DFT results

With revTPSS, we obtain for tetragonal MoSi (space group #129) (remark: doubtful) an average Fermi velocity of 4.255 10⁵ m/s.
Calculations on CaTiPd2 (space group P4/mmm) (on the lattice of CaTiNi2) with r2SCAN (remark: doubtful) yield an average Fermi velocity of 3.276 10⁵ m/s.